Simulation summary

crystal & symmetry & case & method & result \\
\hline
Y2C3N6 & C2/m & As_C center (site 2 of 2), 1 out of 9 & HSE06 & theoretical largest spacing between adjacent energy levels near the Fermi level 1.566 eV; theoretical ε(lowest unoccupied) − ε(highest occupied) 1.566 eV; total spin magnetic moment of the cell 1 μ_B; largest atomic spin magnetic moment 0.267 μ_B \\
LaZnSi(11-20) & P-6m2 & 4.2-Å-thick slab & PBEsol & WF 3.46 eV \\
ordered Hf0.5Zr0.5TiCN & C2/m & - & r2SCAN & average distance d_avg from Ti to the 6 nearest atoms 2.192 Å; average distance d_avg from Zr to the 6 nearest atoms 2.267 Å \\
V6IrNi & Pm-3 & - & r2SCAN & a-axis length 4.701 Å \\